GdNi$_2$O$_4$ (space group I4$_1$/a) by PBEsol+DMFT => largest long-lived d-shell local moment in the paramagnetic state 0.551 μ_B, maximum equal-time d-shell moment 1.247 μ_B
(100)-oriented TiSiC$_2$ surface (space group P-4m2), 14.3 Å slab by PBEsol => ionization potential (IP) 4.35 eV
GeBiTe$_3$ (space group P-31m), two-dimensional structure, 1-layer-thick film by GW (G0W0 from r²SCAN) => theoretical smallest direct gap 2.509 eV
InSiTe3 (space group P-31m), Rh substituting for Te, 1 in 18 by HSE06+SOC => theoretical maximum gap around the Fermi energy 0.539 eV, theoretical gap between the highest occupied and lowest unoccupied levels 0.539 eV, net spin magnetic moment per cell 0.979 μ_B, largest local magnetic moment (spin contribution) 0.628 μ_B, maximum absolute m$_{orb}$ over all atomic sites 0.004 μ_B
Sc$_2$V$_2$O$_7$ (space group C2/m) by mTASK => largest local magnetic moment (spin contribution) 1.181 μ_B
ZrAuIn (space group P6$_3$/mmc) by r²SCAN => theoretical VBM–CBM gap 0.00 eV
ordered Zr$_{0.5}$Ti$_{1.5}$Pd$_2$InSb (space group C2) by HSE06 => volume per atom 19.9 Å3/atom
(100)-oriented HfSnGe$_2$O$_8$ surface (space group Cmmm), 9.7 Å slab by r²SCAN => electron affinity (EA) 6.69 eV